Simulation summary

HSE gives AuInZrTe3 in P21/m a computed direct band gap of 0.40 eV, a computed SOC-corrected band gap of 0.21 eV and a computed direct band gap with SOC of 0.36 eV. r2SCAN+U gives lithium magnesium plutonium oxide (Li2MgPuO4) in I-4m2 a computed direct band gap of 1.99 eV and a computed SOC-corrected band gap of 1.70 eV. HSE gives barium palladium tin oxide (Ba3PdSn2O9) in P-3m1 a computed direct band gap of 1.76 eV, a computed SOC-corrected band gap of 1.76 eV and a computed direct band gap with SOC of 1.76 eV. HSE predicts that potassium thallium cobalt chloride (KTlCoCl4) in P21/m has a computed direct band gap of 4.29 eV and a computed SOC-corrected band gap of 4.25 eV. HSE gives rubidium thallium cadmium fluoride (RbTlCdF4) in I4mm a computed direct band gap of 5.39 eV, a computed SOC-corrected band gap of 5.16 eV and a computed direct band gap with SOC of 5.16 eV. GW (G0W0 from r2SCAN) predicts that Dion–Jacobson layered perovskite CsBiNb2O7 has a computed direct band gap of 4.43 eV, a quasiparticle residue at the top of the valence band of 0.76, a CBM quasiparticle weight Z of 0.79, a computed SOC-corrected band gap of 4.33 eV and a computed direct band gap with SOC of 4.43 eV. HSE predicts that CaPu(PO4)2 in C2/m has a computed direct band gap of 2.83 eV. HSE gives potassium cobalt titanium selenide (KCoTiSe3) in P21/m a computed direct band gap of 0.94 eV. HSE predicts that K2Ni(CO3)2 in R-3m has a computed direct band gap of 4.83 eV. HSE gives cesium protactinium rhenium oxide (Cs2Pa3ReO12) in R-3m a computed direct band gap of 3.42 eV, a computed SOC-corrected band gap of 3.03 eV and a computed direct band gap with SOC of 3.07 eV. HSE predicts that Na4FeH6 in P4/mnc has a computed direct band gap of 3.35 eV and a computed SOC-corrected band gap of 3.31 eV. HSE gives C11H20N2O in P21 a computed direct band gap of 5.99 eV and a computed SOC-corrected band gap of 5.98 eV. HSE gives yttrium vanadium fluoride (YVF5) in C2/c a computed direct band gap of 3.81 eV. r2SCAN+rVV10 predicts that nissonite (Cu2Mg2(PO4)2(OH)2·5H2O) has a computed direct band gap of 1.72 eV. HSE predicts that C26H39Cl2DyN2O4 in C2 (remark: 4f levels left out) has a computed direct band gap of 4.02 eV. HSE predicts that strontium cobalt oxide (Sr2Co2O5) in P4/mmm has a computed direct band gap of 2.53 eV.